Simulation summary

[harmonic transition-state theory on optB88-vdW//rev-vdW-DF2] the reaction CH3NH* → CH3N* + H* on Ru(10-11) (remark: the same calculation in rev-vdW-DF2 missed its lab check on barriers): log10 of the forward rate coefficient in s⁻¹ at 200 °C = 7.0, log10 of the forward rate coefficient in s⁻¹ at 300 °C = 8.1, log10 of the forward rate coefficient in s⁻¹ at 400 °C = 9.0, log10(k_rev/s⁻¹) at 300 °C, per site at unit coverages = 0.7